Simulation summary

Pd2BiSb [P-6m2] by PBEsol → density of states within about 0.2 eV of the Fermi level 0.485 states/eV per atom, mean Fermi velocity 7.814 10⁵ m/s
Cd4Hg2SSe5 [P3m1], [0001] axis strained uniaxially by +1% by LDA → volume 26.9 Å³/atom
PdNiGe2 [Pmc21] by PBEsol → longest distance from Ge to its first shell of neighbours 2.870 Å
alpha-GeTe [R3m], at 1 GPa by PBE → theoretical smallest direct gap 0.656 eV
HfZrTiSe6 [R3] by LDA (remark: doubtful) → density of states within about 0.2 eV of the Fermi level 0.184 states/eV per atom
CoNi3Cu2Sn2 [Pm], (010) in-plane biaxial strain of +2.4%, no out-of-plane cell relaxation by PBEsol → theoretical band gap 0.00 eV
Zr3CN2 [C2/m] by r2SCAN+D3(BJ) → formation energy -1.76 eV/atom
TiNbC2 [P63mc] by r2SCAN (remark: doubtful: it includes the strain energy of another functional's geometry) → formation energy -0.38 eV/atom